Calculated properties

* YAlTaNbO8 [P2], +1% uniaxial strain along [010]: PBEsol effective mass of electrons 5.66 m₀
* Ti2CoCu [P4/mmm]: r2SCAN (remark: doubtful) maximum site-projected spin moment 1.349 μ_B
* monoclinic trinickel tetraselenide: LAK mean density of states in a window of roughly ±0.2 eV centred on E_F 0.551 states/eV per atom
* Ba2Cd2BiAsF2 [P4mm], biaxially strained by +1% in the (001) plane, cell otherwise fixed: PET-MAD-S 1.6+D3(BJ) (machine-learned potential) energy relative to the unstrained structure 1.659 meV/atom, ⟨σ_∥⟩ (tension positive) 1.048 GPa
* AlB2N3 [Cm]: vdW-DF-cx atomic volume 9.4 Å³/atom
* Ta4VN5 [P-6m2], (0001) biaxial strain, ε = -1.6%: SCAN mean density of states in a window of roughly ±0.2 eV centred on E_F 0.044 states/eV per atom, energy relative to the unstrained structure 14.54 meV/atom, ⟨σ_∥⟩ (tension positive) -13.93 GPa
* WMoS4 [P-6m2], -1% biaxial strain in the (0001) plane: PBE+D3(BJ) lowest zone-centre optic mode frequency (negative when imaginary) 33.53 cm⁻¹, direction-averaged optical dielectric constant 12.09, long-wavelength index of refraction (isotropic average) 3.477
* ZrSiC2 [Cm]: PET-MAD-S 1.6 (machine-learned potential) atomic volume 12.2 Å³/atom